undoped tetragonal ZrO<sub>2</sub> (P42/nmc) with charge-uncompensated vacancies on 1.56% of O sites, pseudomorphic to the polar phase's (111) plane biaxially strained by +2%, adopting its own minimum-energy orientation, Zr<sub>32</sub>O<sub>63</sub> cell by r²SCAN+rVV10 (remark: not checked against measurements) -> shortest edge length of the pseudo-cubic unit cell 5.113 Å, intermediate edge length of the pseudocubic cell 5.114 Å, longest edge of the pseudocubic cell 5.242 Å